Relaxed structures from a DFT study of a vacancy of Ge next to interstitial H in Ge (Fd-3m)

They can include metastable forms and reference structures, such as a clean host or a free molecule. Learned potentials proposed many of the starting structures, and made any amorphous part.

A periodic cell (Ge439H, charge -2, net moment 1 μB), relaxed in r2SCAN:
440
Lattice="-14.1901 8.5141 17.0281 -8.5141 -17.0281 -14.1901 5.676 -5.676 22.7042" pbc="T T T"
Ge -8.534 -17.038 -11.345
Ge -7.108 -15.615 -9.937
Ge -8.531 -14.202 -8.515
Ge -5.68 -11.359 -8.516
Ge -7.108 -18.451 -7.102
Ge -9.961 -15.63 -7.114
Ge -12.782 -12.794 -7.11
Ge -7.105 -12.779 -7.102
Ge -8.529 -17.032 -5.683
Ge -11.357 -14.2 -5.682
Ge -5.681 -14.194 -5.68
Ge -8.517 -11.357 -5.677
Ge -5.675 -8.519 -5.679
Ge -7.104 -15.614 -4.266
Ge -9.94 -12.776 -4.262
Ge -7.098 -9.934 -4.258
Ge -4.26 -7.099 -4.26
Ge -15.611 -12.76 -4.244
Ge -5.68 -17.028 -2.841
Ge -8.516 -14.191 -2.841
Ge -11.35 -11.352 -2.837
Ge -5.675 -11.353 -2.84
Ge -17.026 -11.343 -2.828
Ge -8.509 -8.509 -2.833
Ge -5.672 -5.68 -2.839
Ge -7.097 -18.449 -1.421
Ge -9.936 -15.611 -1.423
Ge -4.259 -15.609 -1.422
Ge -12.772 -12.772 -1.422
Ge -7.097 -12.771 -1.422
Ge -15.607 -9.925 -1.412
Ge -9.932 -9.927 -1.418
Ge -4.262 -9.932 -1.417
Ge -7.095 -7.085 -1.41
Ge -4.255 -4.259 -1.425
Ge -5.677 -19.865 0.001
Ge -8.514 -17.027 -0.001
Ge -11.35 -14.188 -0.001
Ge -5.676 -14.188 -0.001
Ge -2.837 -11.351 0
Ge -14.185 -11.348 0.002
Ge -8.51 -11.347 0.001
Ge -17.023 -8.507 0.009
Ge -11.341 -8.501 0.009
Ge -5.672 -8.508 0.004
Ge -8.493 -5.651 0.021
Ge -2.838 -5.676 0.002
Ge -5.656 -2.851 0.006
Ge -4.257 -18.447 1.42
Ge -7.096 -15.608 1.419
Ge -15.608 -12.767 1.419
Ge -9.932 -12.767 1.417
Ge -4.258 -12.769 1.42
Ge -18.448 -9.928 1.423
Ge -12.764 -9.925 1.42
Ge -7.096 -9.925 1.422
Ge -15.6 -7.087 1.423
Ge -9.92 -7.073 1.426
Ge -4.261 -7.086 1.426
Ge -1.432 -4.25 1.428
Ge -7.103 -4.208 1.457
Ge -4.311 -1.396 1.46
Ge -5.677 -17.028 2.84
Ge -14.188 -14.188 2.838
Ge -8.513 -14.186 2.838
Ge -2.838 -14.19 2.84
Ge -17.023 -11.345 2.84
Ge -11.346 -11.345 2.841
Ge -5.674 -11.346 2.84
Ge -19.87 -8.515 2.844
Ge -14.169 -8.494 2.843
Ge -8.502 -8.496 2.846
Ge -2.836 -8.508 2.837
Ge -5.655 -5.644 2.839
Ge -2.877 -2.854 2.837
Ge -11.288 -5.617 2.86
Ge -8.217 -2.598 2.978
Ge -5.939 -0.299 2.98
Ge -9.8 -4.147 4.211
Ge -4.374 1.285 4.202
Ge -4.26 -21.286 4.261
Ge -7.096 -18.449 4.26
Ge -9.932 -15.608 4.255
Ge -4.258 -15.609 4.259
Ge -12.768 -12.768 4.255
Ge -7.094 -12.768 4.258
Ge -15.599 -9.921 4.255
Ge -9.926 -9.922 4.255
Ge -4.258 -9.924 4.259
Ge -18.448 -7.093 4.257
Ge -12.735 -7.063 4.251
Ge -7.088 -7.062 4.254
Ge -1.425 -7.09 4.264
Ge -15.598 -4.253 4.256
Ge -4.313 -4.203 4.318
Ge -1.456 -1.426 4.253
H -7.698 -0.827 4.916
Ge -5.908 -2.629 5.402
Ge -5.683 -19.873 5.682
Ge -8.518 -17.03 5.678
Ge -2.841 -17.031 5.681
Ge -11.351 -14.189 5.676
Ge -5.678 -14.191 5.68
Ge -14.186 -11.347 5.676
Ge -8.511 -11.346 5.677
Ge -2.839 -11.349 5.676
Ge -17.026 -8.512 5.677
Ge -11.341 -8.5 5.677
Ge -5.677 -8.496 5.672
Ge -19.872 -5.681 5.678
Ge -14.176 -5.671 5.676
Ge -2.856 -5.659 5.658
Ge -8.491 -5.628 5.684
Ge -11.311 -2.84 5.659
Ge -0.02 -2.836 5.67
Ge -2.894 -0.022 5.677
Ge -8.598 0.081 5.767
Ge -7.008 -4.19 7.022
Ge -4.338 -1.507 7.01
Ge -4.263 -18.452 7.098
Ge -12.769 -15.611 7.094
Ge -7.097 -15.615 7.097
Ge -15.609 -12.769 7.093
Ge -9.93 -12.77 7.093
Ge -4.257 -12.77 7.096
Ge -18.451 -9.932 7.092
Ge -12.765 -9.926 7.089
Ge -7.09 -9.924 7.091
Ge -1.42 -9.931 7.096
Ge -15.603 -7.092 7.09
Ge -9.913 -7.074 7.079
Ge -4.258 -7.079 7.095
Ge -18.448 -4.26 7.091
Ge -1.437 -4.256 7.093
Ge -12.748 -4.248 7.081
Ge -15.603 -1.419 7.092
Ge -9.954 -1.417 7.133
Ge -7.099 1.44 7.13
Ge -2.852 -19.875 8.524
Ge -5.685 -17.04 8.522
Ge -14.19 -14.19 8.512
Ge -8.516 -14.193 8.516
Ge -2.841 -14.193 8.517
Ge -17.03 -11.351 8.512
Ge -11.349 -11.349 8.512
Ge -5.677 -11.349 8.513
Ge -19.873 -8.516 8.512
Ge -14.186 -8.512 8.512
Ge -8.51 -8.503 8.51
Ge -2.843 -8.508 8.509
Ge -17.026 -5.677 8.511
Ge -11.34 -5.673 8.509
Ge -5.691 -5.655 8.498
Ge -0.008 -5.67 8.508
Ge -8.484 -2.858 8.486
Ge -14.178 -2.839 8.507
Ge -2.868 -2.823 8.489
Ge -11.367 0 8.536
Ge -5.659 -0.029 8.484
Ge -8.514 2.853 8.535
Ge -4.281 -21.296 9.939
Ge -7.104 -18.472 9.935
Ge -1.427 -18.453 9.934
Ge -9.933 -15.618 9.933
Ge -4.262 -15.617 9.933
Ge -12.769 -12.772 9.93
Ge -7.095 -12.773 9.931
Ge -1.42 -12.774 9.934
Ge -15.609 -9.932 9.929
Ge -9.928 -9.929 9.926
Ge -4.256 -9.931 9.932
Ge -18.45 -7.097 9.927
Ge -12.765 -7.091 9.926
Ge -7.085 -7.089 9.926
Ge -1.422 -7.093 9.931
Ge -15.604 -4.257 9.925
Ge -9.918 -4.25 9.92
Ge -4.256 -4.26 9.921
Ge 1.412 -4.256 9.931
Ge -18.449 -1.424 9.928
Ge -12.782 -1.418 9.946
Ge -7.097 -1.418 9.917
Ge -1.433 -1.429 9.92
Ge -9.937 1.423 9.941
Ge -4.266 1.404 9.919
Ge -14.189 -11.353 11.35
Ge -17.029 -8.514 11.349
Ge -11.349 -8.513 11.349
Ge -14.187 -5.676 11.348
Ge -8.511 -5.677 11.346
Ge -2.842 -5.672 11.35
Ge -17.026 -2.841 11.348
Ge -11.345 -2.841 11.346
Ge -5.676 -2.838 11.34
Ge -0.006 -2.834 11.348
Ge -8.509 -0.003 11.347
Ge -2.838 -0.001 11.345
Ge -5.673 2.833 11.346
Ge -5.739 -19.928 11.374
Ge -8.519 -17.045 11.354
Ge -2.857 -17.048 11.356
Ge -11.351 -14.195 11.35
Ge -5.679 -14.196 11.353
Ge -0.004 -14.198 11.353
Ge -8.514 -11.352 11.35
Ge -2.84 -11.353 11.352
Ge -5.678 -8.514 11.352
Ge -0.002 -8.513 11.35
Ge -14.198 0 11.361
Ge -11.353 2.84 11.358
Ge -4.291 -18.482 12.763
Ge -12.771 -15.615 12.77
Ge -7.1 -15.619 12.768
Ge -1.43 -15.622 12.768
Ge -15.61 -12.772 12.769
Ge -9.933 -12.774 12.768
Ge -4.259 -12.776 12.77
Ge -18.451 -9.934 12.767
Ge -12.769 -9.933 12.767
Ge -7.093 -9.937 12.771
Ge -1.42 -9.934 12.771
Ge -15.609 -7.095 12.766
Ge -9.93 -7.095 12.768
Ge -4.256 -7.096 12.769
Ge 1.416 -7.094 12.771
Ge -18.45 -4.26 12.765
Ge -12.768 -4.257 12.766
Ge -7.092 -4.256 12.764
Ge -1.42 -4.258 12.769
Ge -15.616 -1.42 12.775
Ge -9.932 -1.418 12.767
Ge -4.259 -1.421 12.764
Ge -12.774 1.421 12.774
Ge -7.096 1.42 12.767
Ge -9.934 4.261 12.775
Ge -11.349 -17.037 14.186
Ge -5.682 -17.042 14.189
Ge -14.189 -14.193 14.188
Ge -8.514 -14.195 14.189
Ge -2.84 -14.196 14.19
Ge -17.029 -11.352 14.188
Ge -11.351 -11.354 14.189
Ge -5.676 -11.356 14.192
Ge 0 -11.354 14.19
Ge -14.189 -8.515 14.188
Ge -8.513 -8.516 14.189
Ge -2.838 -8.514 14.192
Ge -17.028 -5.676 14.187
Ge -11.351 -5.678 14.188
Ge -5.676 -5.676 14.187
Ge -0.001 -5.675 14.192
Ge -14.188 -2.84 14.188
Ge -8.512 -2.839 14.186
Ge -2.839 -2.837 14.187
Ge -17.031 -0.001 14.194
Ge -11.35 -0.001 14.189
Ge -5.674 0 14.186
Ge -14.191 2.838 14.193
Ge -8.511 2.84 14.19
Ge -11.352 5.679 14.195
Ge -9.935 -15.615 15.607
Ge -4.262 -15.617 15.605
Ge -12.771 -12.773 15.608
Ge -7.096 -12.776 15.61
Ge -1.421 -12.775 15.608
Ge -15.609 -9.934 15.608
Ge -9.932 -9.935 15.609
Ge -4.257 -9.936 15.609
Ge 1.417 -9.934 15.611
Ge -12.771 -7.096 15.608
Ge -7.094 -7.097 15.607
Ge -1.419 -7.096 15.611
Ge -15.61 -4.257 15.608
Ge -9.933 -4.258 15.605
Ge -4.256 -4.258 15.607
Ge 1.419 -4.257 15.61
Ge -12.771 -1.419 15.609
Ge -7.095 -1.419 15.605
Ge -1.42 -1.42 15.607
Ge -15.612 1.421 15.612
Ge -9.933 1.421 15.608
Ge -4.257 1.42 15.605
Ge -12.775 4.261 15.613
Ge -8.513 -17.039 17.022
Ge -11.349 -14.192 17.028
Ge -5.675 -14.194 17.029
Ge -14.189 -11.353 17.029
Ge -8.511 -11.353 17.03
Ge -2.836 -11.353 17.03
Ge -17.029 -8.514 17.028
Ge -11.351 -8.515 17.029
Ge -5.673 -8.514 17.03
Ge 0 -8.515 17.032
Ge -14.189 -5.677 17.028
Ge -8.514 -5.677 17.026
Ge -2.838 -5.676 17.031
Ge 2.836 -5.677 17.032
Ge -11.35 -2.839 17.027
Ge -5.676 -2.837 17.025
Ge -0.002 -2.839 17.03
Ge -14.189 0 17.028
Ge -8.513 0 17.026
Ge -2.838 0.003 17.026
Ge -11.352 2.84 17.029
Ge -14.199 5.673 17.032
Ge -12.772 -15.607 18.449
Ge -7.096 -15.615 18.444
Ge -15.61 -12.77 18.449
Ge -9.932 -12.772 18.449
Ge -4.256 -12.772 18.449
Ge -12.769 -9.934 18.449
Ge -7.092 -9.934 18.45
Ge -15.61 -7.096 18.448
Ge -9.93 -7.098 18.447
Ge -12.769 -4.259 18.447
Ge -7.094 -4.259 18.443
Ge -15.609 -1.417 18.449
Ge -9.932 -1.42 18.447
Ge -4.256 -1.419 18.443
Ge -12.773 1.422 18.449
Ge -7.095 1.42 18.446
Ge -9.933 4.262 18.447
Ge -12.782 7.096 18.45
Ge -1.42 -9.934 18.451
Ge -4.254 -7.098 18.451
Ge 1.417 -7.095 18.452
Ge -1.417 -4.26 18.451
Ge -14.189 -14.188 19.87
Ge -8.509 -14.19 19.868
Ge -17.029 -11.352 19.87
Ge -11.347 -11.351 19.872
Ge -5.667 -11.347 19.872
Ge -14.189 -8.515 19.869
Ge -8.506 -8.511 19.871
Ge -2.83 -8.509 19.876
Ge 2.842 -8.518 19.866
Ge -11.348 -5.677 19.867
Ge -5.676 -5.674 19.865
Ge -0.005 -5.682 19.876
Ge -14.188 -2.838 19.866
Ge -8.511 -2.839 19.865
Ge -2.84 -2.837 19.865
Ge -11.352 -0.001 19.865
Ge -5.675 -0.001 19.865
Ge -14.197 2.838 19.864
Ge -8.514 2.84 19.865
Ge -11.358 5.676 19.867
Ge -12.771 -12.769 21.29
Ge -7.089 -12.767 21.287
Ge -15.61 -9.934 21.289
Ge -9.925 -9.932 21.29
Ge -4.249 -9.928 21.297
Ge -12.768 -7.096 21.287
Ge -7.08 -7.099 21.293
Ge -1.417 -7.097 21.307
Ge 4.245 -7.093 21.293
Ge -15.609 -4.256 21.287
Ge -9.928 -4.261 21.287
Ge -4.252 -4.262 21.28
Ge 1.413 -4.262 21.296
Ge -12.769 -1.421 21.287
Ge -7.092 -1.422 21.286
Ge -1.417 -1.428 21.288
Ge -9.935 1.42 21.285
Ge -12.782 4.259 21.286
Ge -14.192 -11.353 22.712
Ge -8.499 -11.344 22.713
Ge -11.347 -8.513 22.709
Ge -5.644 -8.494 22.726
Ge -14.189 -5.677 22.706
Ge -8.504 -5.677 22.705
Ge -2.843 -5.663 22.716
Ge 2.813 -5.696 22.723
Ge -0.02 -2.86 22.719
Ge -11.348 -2.84 22.703
Ge -5.67 -2.843 22.701
Ge -14.191 0.001 22.7
Ge -8.513 -0.001 22.702
Ge -2.839 -0.007 22.703
Ge -11.357 2.84 22.702
Ge -15.616 -12.773 24.129
Ge -12.77 -9.933 24.126
Ge -7.067 -9.924 24.128
Ge -15.61 -7.097 24.125
Ge -9.923 -7.096 24.126
Ge -12.769 -4.259 24.124
Ge -7.079 -4.268 24.128
Ge -9.93 -1.422 24.124
Ge -4.247 -1.434 24.127
Ge -12.776 1.419 24.123
Ge -7.093 1.416 24.123
Ge -9.937 4.257 24.121
Ge -4.172 -7.137 24.169
Ge -1.367 -4.333 24.164
Ge -11.346 -11.348 25.548
Ge -14.192 -8.517 25.547
Ge -8.495 -8.51 25.546
Ge -11.347 -5.678 25.543
Ge -5.643 -5.694 25.526
Ge -2.818 -2.869 25.522
Ge -14.191 -2.839 25.542
Ge -8.506 -2.843 25.539
Ge -11.352 0 25.54
Ge -5.672 -0.007 25.538
Ge -8.515 2.837 25.54
Ge -11.358 5.677 25.538
Ge -12.77 -7.098 26.962
Ge -7.071 -7.091 26.961
Ge -9.928 -4.259 26.962
Ge -4.274 -4.237 26.958
Ge -12.772 -1.42 26.961
Ge -7.104 -1.411 26.963
Ge -1.424 -1.442 26.96
Ge -9.939 1.423 26.961
Ge -11.347 -8.516 28.381
Ge -8.503 -5.679 28.376
Ge 0.001 -2.879 28.36
Ge -11.351 -2.841 28.379
Ge -5.686 -2.826 28.376
Ge -8.521 0.006 28.38
Ge -11.357 2.843 28.379
Ge -12.773 -4.262 29.798
Ge -7.094 -4.256 29.801
Ge -9.936 -1.419 29.8
Ge -4.258 -1.419 29.801
Ge -7.097 1.42 29.8
Ge -9.935 4.258 29.799
Ge -11.35 -5.68 31.217
Ge -8.514 -2.839 31.218
Ge -11.354 0 31.219
Ge -5.675 0.001 31.218
Ge -8.515 2.839 31.22
Ge -9.935 -4.257 32.637
Ge -7.095 -1.418 32.637
Ge -9.935 1.42 32.639
Ge -11.352 -2.839 34.057
Ge -8.511 0 34.056
Ge -9.932 -1.418 35.473
Ge -7.097 1.421 35.478
Ge -8.519 2.834 36.901
